DFT results

Lu₂CuAl₃ (Cm, #8) by HSE06 => enthalpy of formation -0.48 eV/atom
TiTa₂Mo₅ (I4/mmm, #139) by PBEsol => enthalpy of formation -0.14 eV/atom
Zr3S5Te (P31m) by vdW-DF3-opt1 => enthalpy of formation -1.58 eV/atom
Zr6PtAg (Pm-3) by TM => enthalpy of formation -0.26 eV/atom
AuPdSn (F4̄3m, #216) by PET-OMAD-S (machine-learned potential) => enthalpy of formation -0.13 eV/atom
CdZn₃S₃Te (Cm, #8) by optB86b-vdW (remark: doubtful: it includes the strain energy of another functional's geometry) => enthalpy of formation -0.65 eV/atom
Sr₂AgAl (P4/mmm, #123) by SG4 => enthalpy of formation -0.11 eV/atom
IrNi₂MgB (P4/mmm, #123) by PBEsol => enthalpy of formation -0.32 eV/atom
LaAgPt2Zn2 (Cccm) by HSE06 => enthalpy of formation -0.71 eV/atom
Hf2GaN (P63/mmc) by r2SCAN+SOC => enthalpy of formation -1.22 eV/atom
CdZnSi₂As₄ (I4̄, #82) by PBEsol => enthalpy of formation -0.13 eV/atom
Mg₄PdTl (I422, #97) by PET-OMat-S (machine-learned potential) => enthalpy of formation -0.19 eV/atom
LuNa₂GaS₄ (I4̄, #82) by HSE06 => enthalpy of formation -1.41 eV/atom
Ca₂Zr₃O₈ (C2/m, #12) by HSE06 => enthalpy of formation -3.43 eV/atom
AgYGaSn (Pmmm, #47) by LDA (remark: doubtful: it includes the strain energy of another functional's geometry) => enthalpy of formation -0.48 eV/atom
MgSeO (P2₁3, #198) by MS2 (remark: doubtful: it includes the strain energy of another functional's geometry) => enthalpy of formation -1.44 eV/atom